{"formula": "pristine (100) surface of TiN", "case": "reaction Mo(NtBu)2(NMe2)2 → Mo(NtBu)2(NMe2)* + NMe2* (Mo(NtBu)2(NMe2)2 = bis(tert-butylimido)bis(dimethylamido)molybdenum) at a full inhibitor layer of bis(dimethylamino)dimethylsilane (bound by SiMe2(NMe2)2 → SiC4H12N* + C2H6N*; 1.1 per nm²), at a gas pressure of 10 Pa, in a 1.78 nm² simulation cell", "xc": "transition-state theory on r2SCAN+rVV10", "remark": "not checked against measurements; a product has no bond to the surface, and might desorb; with estimated vibrations", "log10 of the reverse rate constant in s⁻¹ (250 °C)": 4.2}
{"formula": "a-InGaZnO₄ at a low density of 4.75 g/cm³", "case": "O atom (bonded to 1 In, 1 Ga and 1 Zn; 2.79 Å from the defect) at an O vacancy holding one H (charge +1; as H on metal; the missing O was bonded to 2 In and 1 Ga; nearest metals Ga at 1.8 Å, In at 2.3 Å, In at 2.7 Å, Zn at 3.2 Å and In at 3.5 Å)", "xc": "DFT-r2SCAN", "remark": "not checked against measurements; a learned potential made the glass; without the cell's charged background, about 0.2 eV higher per unit of positive charge; with the core hole its sign may differ", "initial-state O 1s binding-energy shift (relative to its element's mean in the defect-free film) [eV]": 0.76, "initial-state O 1s binding-energy shift (relative to the same atom without the defect) [eV]": 0.25}
{"formula": "elementary step CH₃CH(CH₃)C(CH₃)CH₃* + * → CH₃C(CH₃)C(CH₃)CH₃* + H* on RuAl(100) with Al termination", "xc": "RPBE//rev-vdW-DF2", "remark": "not checked against measurements", "reaction energy (each species adsorbed separately) [eV]": 0.57}
{"formula": "unsupported 8-cation-layer (011) slab cleaved from ferroelectric o-HfO₂ (Pca21)", "case": "polar c axis, coverage of 1 H₂O per 37 Å² on each face", "xc": "one-shot HSE06 on r2SCAN+rVV10 orbitals and geometries", "remark": "not checked against measurements", "energy of the crystal that it was cut from relative to the bulk monoclinic (P21/c) phase [meV per cation]": 71.9}
{"formula": "RhSi (rhodium monosilicide)", "sg": "Pnma", "case": "randomly distributed Rh vacancies, 24% of Rh sites, equivalent to 12.0 per 100 total lattice sites", "xc": "DFT-PBEsol", "root-mean-square displacement of the atoms from their lattice sites [Å]": 0.21, "largest principal strain against the perfect crystal at equal volume (in any cell, uncertain by up to 2 points) [%]": 2.6}
{"formula": "Pt(MeCp)Me3 adsorbed on Si0.5Ge0.5(100), with OH on each dimer's Si and H on its Ge, on alternate sides of the row", "case": "coverage 0.82 per nm², intact", "xc": "r2SCAN+rVV10", "remark": "one random arrangement of the alloy", "deformation energy of the surface [eV]": 0.07, "deformation energy of the adsorbate [eV]": 0.03, "interaction energy of the deformed adsorbate and surface [eV]": -0.87, "nonlocal dispersion term of the adsorption energy [eV]": -0.44}
{"formula": "AlN(0001) with 3/4 ML NH₂ and 1/4 ML NH₃ on the top-layer Al atoms", "case": "(cyclopentadienyl)tris(dimethylamido)hafnium adsorbed, lateral cell area: 1.00 nm²", "xc": "HSE06-D3(BJ)//r2SCAN+rVV10", "remark": "not checked against measurements; the polar slab has an unscreened field", "molecular adsorption energy (negative if bound) [eV]": -0.83}
{"formula": "magnesium aluminium oxide spinel", "case": "substitutional chromium impurity at the aluminum site", "xc": "DFT-r2SCAN", "local moment on the Cr atom (charge 0, in its PAW sphere) [μB]": 2.65, "local moment on the Cr atom (charge -1, in its PAW sphere) [μB]": 3.35}
{"formula": "a-Al₂O₃ (7.2 OH/nm²)", "case": "reaction [C2H5O]* + MoCl5 → Cl* + [C2H5O]MoCl4 at a full inhibitor layer of ethanol (bound by EtOH + OH* → C2H5O* + H2O; 5.4 per nm²), less one molecule per cell,, at a gas pressure of 10 Pa, in a 1.11 nm² simulation cell", "xc": "transition-state theory on r2SCAN+rVV10", "remark": "not checked against measurements; no saddle was found; one patch of a glass that a learned potential made; the products lie above the transition state; the slab has a lower form; with estimated vibrations", "log10 of the reaction probability per collision (400 °C)": -0.7}
{"formula": "gaseous Ru(allyl)(CO)2", "case": "name: (allyl)dicarbonylruthenium", "xc": "binary-encounter-Bethe (BEB) theory on Hartree-Fock orbitals with an ωB97M-V threshold", "remark": "not checked against measurements; Hartree-Fock's electronic state may differ from DFT's", "total electron-impact ionization cross section at 10 eV [Å²]": 0.337, "total electron-impact ionization cross section at 12 eV [Å²]": 1.17, "total electron-impact ionization cross section at 15 eV [Å²]": 2.74, "total electron-impact ionization cross section at 20 eV [Å²]": 5.91, "total electron-impact ionization cross section at 30 eV [Å²]": 11.3, "total electron-impact ionization cross section at 50 eV [Å²]": 16.1}
{"formula": "zinc blende Al0.75Sc0.25N with Be on 6.25% of the cation sites and compensating vacancies on 2.08% of the N sites", "case": "stress-free, one quasi-random Al33Sc12Be3N47 cell", "xc": "r2SCAN+rVV10", "remark": "not checked against measurements", "energy relative to the wurtzite phase [meV per formula unit]": 94.4}
{"formula": "Y on Hf's site in a stack of amorphous HfO₂ between Ru(0001) electrodes", "case": "distance to the outermost electrode plane 2.7 Å, interface 1, neighbours: 5 O, 3 Ru, sheet density 10.5×10¹³ cm⁻²", "xc": "DFT-r2SCAN", "remark": "one site in one model; only its sign was checked against measurements", "shift of the electron barrier (positive if the effective work function rises) [eV]": 0.25}